{"formula": "diffusion of Mo along the (10-12)[1-210] symmetric tilt GB in hcp Ru", "xc": "RPBE", "remark": "the same calculation in r2SCAN missed its lab check", "activation energy for diffusion along [1-210] (including any defect formation energy) [eV]": 3.62, "activation energy for diffusion along [10-1-1] (including any defect formation energy) [eV]": 3.95, "activation energy in the easiest direction minus the bulk value [eV]": -1.27, "activation energy in the easiest direction minus the bulk value, plus the segregation energy [eV]": -1.50}